DFT results

amorphous Al0.8B0.2O1.225N0.183
functional: r2SCAN with HSE06's shift
remark: a learned potential made the glass
theoretical E_Tauc: 5.528 eV
index of refraction at 633 nm: 1.705

amorphous Ge29Te31S24Se16
functional: r2SCAN with HSE06's shift
remark: a learned potential made the glass; this method failed a lab check: Tauc gap, between like materials
theoretical E_Tauc: 0.893 eV

amorphous (SiO2)0.7(WO3)0.15(ZrO2)0.15
functional: r2SCAN with HSE06's shift
remark: a learned potential made the glass
theoretical E_Tauc: 4.183 eV
index of refraction at 633 nm: 1.676

amorphous (SiO2)0.677(TiO2)0.265(Al2O3)0.058
functional: r2SCAN with HSE06's shift
remark: a learned potential made the glass
theoretical E_Tauc: 4.799 eV
index of refraction at 633 nm: 1.624